| crystal | space group | system | method | remark | work function φ [eV] |
|---|---|---|---|---|---|
| MoRu | P-6m2 | (11-20) surface, 9.6 Å film | PBEsol | - | 4.35 |
| cobalt boride CoB | Pnma, no. 62 | (100) surface, film 10.2 angstroms in thickness | PBE | - | 4.36 |
| AgIn | P-6m2 | (11-20) surface, 6.3 Å film | vdW-DF-cx | - | 3.85 |
| cobalt nickel silicide CoNiSi2 | Pmc21, no. 26 | (010) surface, film 17.2 angstroms in thickness | rev-vdW-DF2 | - | 4.46 |
| MnCoF4 | - | (100) film, about 10 Å thick ({110} on the underlying tetragonal axes) | PBEsol | not the ground state | 5.19 |
| FeB-type HfSi(010) | Pnma, no. 62 | film 9.4 angstroms in thickness | PW91 | - | 3.60 |
| beta-brass (CuZn) | - | (110) surface, film 4.2 angstroms in thickness | LDA | - | 4.71 |
| Zr5CN4(100) | C2/m, no. 12 | film 9.3 angstroms in thickness | WC | - | 3.15 |